{"compound": "neutral Hf atom interacting with a neutral W atom in vacuum", "system": "lowest state found, E(AB) − E(A) − E(B)", "method": "scalar-relativistic r2SCAN", "remark": "not checked against measurements; lacks spin-orbit coupling, which matters here", "V(r = 1.1 Å) [eV]": 152.3, "V(r = 1.2 Å) [eV]": 91.24, "V(r = 1.3 Å) [eV]": 54.23, "V(r = 1.4 Å) [eV]": 31.54, "V(r = 1.5 Å) [eV]": 17.71, "V(r = 1.6 Å) [eV]": 9.225}
{"compound": "isolated neutral Na–Na atom pair", "system": "lowest state found, E(AB) − E(A) − E(B)", "method": "scalar-relativistic LDA", "remark": "not checked against measurements", "V(r = 0.1 Å) [eV]": 9145.1, "V(r = 0.125 Å) [eV]": 6420.1, "V(r = 0.15 Å) [eV]": 4747.1, "V(r = 0.2 Å) [eV]": 2865.2, "V(r = 0.25 Å) [eV]": 1847.7, "V(r = 0.3 Å) [eV]": 1228.7}
{"compound": "neutral H atom interacting with a neutral O atom in vacuum", "system": "lowest state found, E(AB) − E(A) − E(B)", "method": "scalar-relativistic ωB97M-V", "remark": "not checked against measurements", "V(r = 0.05 Å) [eV]": 1737.9, "V(r = 0.07 Å) [eV]": 1125.7, "V(r = 0.1 Å) [eV]": 690.7, "V(r = 0.125 Å) [eV]": 499.0, "V(r = 0.15 Å) [eV]": 376.2, "V(r = 0.2 Å) [eV]": 229.7}
{"compound": "an isolated pair of neutral Rh and In atoms", "system": "lowest electronic state found, relative to the separate atoms", "method": "scalar-relativistic ωB97M-V", "remark": "not checked against measurements", "V(r = 1.4 Å) [eV]": 42.75, "V(r = 1.5 Å) [eV]": 26.72, "V(r = 1.6 Å) [eV]": 16.13, "V(r = 1.8 Å) [eV]": 4.739, "V(r = 2 Å) [eV]": 0.119, "V(r = 2.2 Å) [eV]": -1.568}